Simulation summary

r2SCAN+rVV10 gives Y2BrCl5 in Pm a volumetric mass density of 3.71 g/cm³, a formation energy ΔEcp relative to the most competing phases of 12 meV atom⁻¹ and a cohesive energy Ec of 4.68 eV per atom.
In the lab, AuRb (CsCl type, Pm-3m) shows a density of 6.78 g/cm³. r2SCAN+rVV10 predicts that AuRb in Pnma has a volumetric mass density of 6.78 g/cm³, a formation energy ΔEcp relative to the most competing phases of -7 meV atom⁻¹ and a cohesive energy Ec of 2.59 eV per atom.
r2SCAN+U predicts that CrAgF5 in C2/c has a volumetric mass density of 4.32 g/cm³ and a formation energy ΔEcp relative to the most competing phases of 23 meV atom⁻¹.
r2SCAN gives VFeMnO5 in C2/c a volumetric mass density of 4.08 g/cm³, a formation energy ΔEcp relative to the most competing phases of 52 meV atom⁻¹ and a cohesive energy Ec of 5.49 eV per atom.
r2SCAN predicts that Cs5N3Se2 in C2/c has a volumetric mass density of 3.98 g/cm³ and a cohesive energy Ec of 3.10 eV per atom.
r2SCAN gives CsAs2F7 in P2/c a volumetric mass density of 3.73 g/cm³, a formation energy ΔEcp relative to the most competing phases of 15 meV atom⁻¹ and a cohesive energy Ec of 3.71 eV per atom.
r2SCAN predicts that Pa2N2Po in I4/mmm has a volumetric mass density of 11.37 g/cm³, a formation energy ΔEcp relative to the most competing phases of -5 meV atom⁻¹, a cohesive energy Ec of 6.60 eV per atom and a density of states at the Fermi level of 0.83 per eV per atom.
PBE predicts that ScAg4 in I4/m has a volumetric mass density of 8.67 g/cm³, a formation energy ΔEcp relative to the most competing phases of -22 meV atom⁻¹, a cohesive energy Ec of 3.06 eV per atom and a density of states at the Fermi level of 0.39 per eV per atom.
PBEsol predicts that Pd6LuCaGe in P21/m has a volumetric mass density of 9.94 g/cm³ and a density of states at the Fermi level of 0.27 per eV per atom.
r2SCAN+U predicts that NiAg3F6 in P21/c has a volumetric mass density of 6.16 g/cm³ and a formation energy ΔEcp relative to the most competing phases of 13 meV atom⁻¹.
In the lab, Fe2MnO4 (spinel, Fd-3m) shows a density of 5 g/cm³ (293 K). r2SCAN+U gives Fe2MnO4 in Pmn21 a volumetric mass density of 3.86 g/cm³ and a formation energy ΔEcp relative to the most competing phases of 144 meV atom⁻¹.
r2SCAN+rVV10 predicts that Li3Pd4In4 in P3m1 has a volumetric mass density of 7.90 g/cm³, a cohesive energy Ec of 3.56 eV per atom and a density of states at the Fermi level of 0.347 per eV per atom.
r2SCAN+D4 gives C4S6 in P21/c a volumetric mass density of 2.07 g/cm³ and a formation energy ΔEcp relative to the most competing phases of 317 meV atom⁻¹.
PBE gives Re3O8 in P2/m (ISPIN = 1) a volumetric mass density of 7.94 g/cm³, a cohesive energy Ec of 5.96 eV per atom and a density of states at the Fermi level of 0.27 per eV per atom.
r2SCAN+U predicts that InFeCs2F6 in Fm-3m has a volumetric mass density of 4.75 g/cm³ and a formation energy ΔEcp relative to the most competing phases of 95 meV atom⁻¹.
r2SCAN gives NiZr2As in P21/m a volumetric mass density of 7.44 g/cm³, a cohesive energy Ec of 5.66 eV per atom and a density of states at the Fermi level of 0.62 per eV per atom.
r2SCAN+rVV10 gives WLiKO4 in P63 a volumetric mass density of 4.12 g/cm³, a formation energy ΔEcp relative to the most competing phases of 28 meV atom⁻¹ and a cohesive energy Ec of 5.58 eV per atom.
r2SCAN gives RuReSiP in Pmc21 a volumetric mass density of 10.58 g/cm³, a cohesive energy Ec of 5.92 eV per atom and a density of states at the Fermi level of 0.534 per eV per atom.
r2SCAN gives Fe8MnLi6O16 in P1 a volumetric mass density of 3.70 g/cm³, a formation energy ΔEcp relative to the most competing phases of 31 meV atom⁻¹ and a cohesive energy Ec of 4.95 eV per atom.
PBE predicts that Ir7Zr4As6 in Im-3m has a volumetric mass density of 12.65 g/cm³, a formation energy ΔEcp relative to the most competing phases of 242 meV atom⁻¹, a cohesive energy Ec of 6.06 eV per atom and a density of states at the Fermi level of 0.82 per eV per atom.
r2SCAN gives CaSc2ThO6 in Pmc21 a volumetric mass density of 5.92 g/cm³ and a cohesive energy Ec of 7.10 eV per atom.
r2SCAN+U gives LiCoV2O7 in C2 a volumetric mass density of 3.83 g/cm³ and a formation energy ΔEcp relative to the most competing phases of 26 meV atom⁻¹.
r2SCAN+rVV10 gives AuRbBr2 in R-3m a volumetric mass density of 5.73 g/cm³ and a cohesive energy Ec of 2.92 eV per atom.
r2SCAN predicts that W4LuN in I4/mmm has a volumetric mass density of 17.06 g/cm³, a formation energy ΔEcp relative to the most competing phases of 134 meV atom⁻¹, a cohesive energy Ec of 7.39 eV per atom and a density of states at the Fermi level of 0.43 per eV per atom.